Computed values

Crystal & Space group & Method & μ_0M_s [T] & Spin polarization at the Fermi level [%] \\
\hline
SrInIrO6 & P-31c & r²SCAN & 0.18 & 98 \\